Simulation summary

| Compound | Space group | System | Theory | Remark | Result |
|---|---|---|---|---|---|
| Ga2AlN2P | P6_3mc | antimony on the phosphorus site, 1 in 6 | r2SCAN+SOC | doubtful: it includes the strain energy of another functional's geometry | substitution energy E_sub 2.80 eV |
| Ca4Ag2BiSbS8 | C2/m | - | DFT (PBEsol) | - | cell volume per atom 21.9 Å3/atom |
| MnAu3Cu4 | Pmma | iron on the manganese site, 1 in 4 | BEEF-vdW | - | mean density of states in a window of roughly ±0.4 eV centred on EF 0.417 states/eV per atom; spin polarisation in the vicinity of the Fermi level -30.67 %; net magnetic moment of the simulation cell (spin only) 15.32 μ_B; maximum site-projected spin moment 3.867 μ_B |
| Sc8BiSbTe6 | Immm | - | DFT (PBEsol) | - | cell volume per atom 24.7 Å3/atom |
| EuI2 | Pnma | (100) surface, 12.1 Å film | HSE06 hybrid DFT | - | calculated energy gap 3.31 eV |
| tetragonal Nb4N3 | - | selenium on the nitrogen site (site 1 of 2), 1 in 15 | DFT-LDA | - | mean density of states in a window of roughly ±0.4 eV centred on EF 0.429 states/eV per atom |
| YRhPdIn | F-43m | neutral palladium vacancy defect, 32-atom cell, from the pure elements | N12 | doubtful: it includes the strain energy of another functional's geometry | E_f 1.38 eV |
| TiMo2NbC4 | P-1 | neutral niobium vacancy defect, 32-atom cell | HSE06 hybrid DFT | - | mean density of states in a window of roughly ±0.4 eV centred on EF 0.255 states/eV per atom |
| Rb2HgC4N4 | Fd-3m | phosphorus on the carbon site, 1 in 16 | DFT (PBEsol) | - | net magnetic moment of the simulation cell (spin only) 1 μ_B; maximum site-projected spin moment 0.251 μ_B |
| TaSn3S8 | C2/m | arsenic on the sulfur site (site 3 of 4), 1 in 24 | DFT-LDA | - | mean density of states in a window of roughly ±0.4 eV centred on EF 0.193 states/eV per atom |
| CrPt5 | - | film, in (010) orientation,, about 12 Å thick, with Au for the outermost Pt | DFT (PBEsol) | - | mean density of states in a window of roughly ±0.2 eV centred on EF 0.918 states/eV per atom; spin polarisation in the vicinity of the Fermi level 52.71 %; maximum site-projected spin moment 2.986 μ_B |
| ordered inverse spinel magnesium orthotitanate | - | molybdenum on the titanium site, 1 in 4 | DFT (PBEsol) | - | net magnetic moment of the simulation cell (spin only) 1.999 μ_B; maximum site-projected spin moment 1.434 μ_B |
| RbCdInI6 | P312 | - | WC | doubtful: it includes the strain energy of another functional's geometry | ΔEf -0.91 eV per atom |
| La2Mn3RhP4 | P-4m2 | - | WC | - | mean density of states in a window of roughly ±0.4 eV centred on EF 0.805 states/eV per atom |
| Hf2VPt | P4/mmm | (110) surface, 9.2 Å film | vdW-DF2 | - | net magnetization 0.23 μB per atom |
| HfSeTe | P1 | neutral selenium vacancy defect (site 1 of 5), 30-atom cell | rVV10 | doubtful: it relaxed to a cell whose proportions differ from the given one's by over 8% | mean density of states in a window of roughly ±0.4 eV centred on EF 0.390 states/eV per atom |